First-principles data

Within r²SCAN, HfZr2TiO8 (#35) (biaxially strained by -3% in the (001) plane) is found to have a harmonic average of the effective mass of holes over crystal directions of 1.924 m0, a strain-induced change in total energy of 27.53 meV atom⁻¹ and an average of the two in-plane principal stresses (tension taken as positive) of -12.11 GPa.